## Hf2Ti2SnS10 in C2/m, No. 12
r2SCAN+D3(BJ) results
computed electronic band gap: 0.68 eV